Formula	System	Method	Remark	Result
hydroxylated α-Al2O3(0001) surface with 15.3 bridging OH groups per nm²	Cl atom (bonded to Nb; accepting an H bond from O; one of 5 alike) of intact adsorbed NbCl5, areal coverage of 0.73 per square nanometer	r²SCAN ΔSCF on r²SCAN+rVV10 geometries	not checked against measurements; a bond of the surface opens	Cl 2p3/2 core-electron binding-energy shift relative to molecular NbCl5 in the gas phase, Cl bound to Nb, mean over 5 atoms -2.73 eV; ΔEIS(Cl 2p3/2) relative to Cl bonded to Nb in gaseous NbCl5, averaged over 5 such Cl atoms -1.88 eV; final-state component of the Cl 2p3/2 core-level shift (CLS) vs. Cl bonded to Nb in gas-phase NbCl5, mean of 5 such atoms -0.85 eV
amorphous Ga-Zn mixed oxide with a molar Ga-to-Zn ratio of 1:2	O atom (bonded to 2 Ga and 2 Zn; to 2 Ga and 1 Zn without the defect; 3.23 Å from the defect) at an O vacancy holding one H (charge -1; as H on metal; the missing O was bonded to 1 Ga and 3 Zn; nearest metals Ga at 1.8 Å, Zn at 2.1 Å, Zn at 2.2 Å, Zn at 2.8 Å and Zn at 3.2 Å)	DFT (r2SCAN)	such values missed their lab check; a learned potential made the glass; metals trap two of the electrons, and in HSE06 such forms are almost never as stable as charge +1; the sign means little, as η is near 1	C_Q(¹⁷O) 2.45 MHz; quadrupolar asymmetry parameter ηQ 0.99
near-interfacial O_i defect in an a-ZrO2/a-Al2O3 stack	located 4.3 Å inside the amorphous ZrO2 layer from interface 1, coordinated by 1 O + 2 Zr at charge +2 and by 3 Zr at charge -2	DFT (r2SCAN)	one site in one model; a metastable level in HSE06; the same calculation in HSE06 missed its lab check	defect level (0/-1) above EV of a-ZrO2 1.59 eV
clean Si0.5Ge0.5(100)-p(2×2) with buckled dimers	C atom (bonded to H and 2 C, and to Ge of the surface) of intact adsorbed RuCp2, areal coverage of 0.82 per square nanometer	r²SCAN ΔSCF on r²SCAN+rVV10 geometries	its lab check passed, but had no case like this; one random arrangement of the alloy; partly dissociated, with a bond stretched by over 18%	binding energy Eb of the carbon 1s level with respect to the vacuum level of the surface without adsorbates (calibrated to one measured line) 289.24 eV